First-principles data

ordered MoGe₀.₅Si₁.₅ in P4mm, #99, (110)-oriented surface, 9.1 Å thick by DFT-PBEsol => surface energy γ 2.27 J/m^2
IrRh₃Cu₃ in P6₃/m, #176 by DFT-PBEsol => bulk modulus B 244 GPa
TiIr, thin film exposing the (010) face, ~8 Å thick ({110} of the parent tetragonal lattice), outermost Ir replaced by Ni by MS-PBEl => work function φ 3.96 eV
IrPt₈ in I4/mmm, #139 by r2SCAN+SOC => N(E) within ~0.2 eV of EF 1.581 states/eV per atom